| crystal | case | method | remark | net spin on all the B atoms [electrons] | net spin on all the C atoms [electrons] | net spin on all the Si atoms [electrons] |
|---|---|---|---|---|---|---|
| 3C-SiC | B–vacancy complex (B_C–V_C), 3C phase, 0 charge state, spin-1/2 state, near-Cs symmetry | PBEsol on HSE06 geometries | not a gapped ground state in this method | 0.00 | 0.29 | 0.71 |